Calculated properties

crystal, space group, system, theory, remark, result
K2NaZnF6, -, "(110) film, about 9 Å thick, with Br for the outermost F", HSE06, -, density of electronic states g(E) within roughly 0.2 eV on either side of the Fermi level 0.046 states/eV per atom
Ba2LaAg6, -, "slab model of the (10-10) surface, thickness ≈ 7 Å, indexed as {11-20} in the underlying hexagonal cell, Au substituted for the outermost Ag", r2SCAN, doubtful, density of electronic states g(E) within roughly 0.2 eV on either side of the Fermi level 0.669 states/eV per atom
Pd8InAl2, C2/m, "(100) surface, 12.9 Å film", HSE06, -, density of electronic states g(E) within roughly 0.2 eV on either side of the Fermi level 0.311 states/eV per atom
monoclinic Sr2GaSbP(100), P21/m, 7.0 Å thin film, HSE06, -, density of electronic states g(E) within roughly 0.2 eV on either side of the Fermi level 0.247 states/eV per atom
PtTe2, P63mc, "sheet, 2 layers", LDA (VWN), -, density of electronic states g(E) within roughly 0.2 eV on either side of the Fermi level 0.340 states/eV per atom
Sc2TaNbGe2, -, "slab model of the (001) surface, thickness ~15 Å, Ti replacing the outermost Sc atoms", PBEsol+SOC, -, density of electronic states g(E) within roughly 0.2 eV on either side of the Fermi level 1.082 states/eV per atom; highest spin magnetic moment among all atomic sites 0.407 μB; largest magnitude of the atomic orbital moment μ_L 0.033 μB
tetragonal Y3CuZn2(110), P4/mmm, 9.8 Å thin film, HSE12, -, density of electronic states g(E) within roughly 0.2 eV on either side of the Fermi level 0.506 states/eV per atom
rhombohedral IrRhCoNi, R3m, -, LDA, -, density of electronic states g(E) within roughly 0.2 eV on either side of the Fermi level 1.418 states/eV per atom; mean Fermi speed 2.851 10⁵ m/s; electron spin polarization in an energy window around E_F -28.70 %; highest spin magnetic moment among all atomic sites 1.521 μB
WAl, -, "(001) film, about 12 Å thick ({100} on the underlying cubic axes), with Si for the outermost Al", WC, -, density of electronic states g(E) within roughly 0.2 eV on either side of the Fermi level 0.406 states/eV per atom
SrRu2GeAs, I4mm, "(100) surface, 4.2 Å film", r2SCAN, -, density of electronic states g(E) within roughly 0.2 eV on either side of the Fermi level 0.974 states/eV per atom
tetragonal La2O(110), P4/mmm, 7.7 Å thin film, r2SCAN, doubtful, density of electronic states g(E) within roughly 0.2 eV on either side of the Fermi level 0.832 states/eV per atom
tetragonal TiAl(001), I41/amd, 10.9 Å thin film, PBEsol, -, density of electronic states g(E) within roughly 0.2 eV on either side of the Fermi level 0.805 states/eV per atom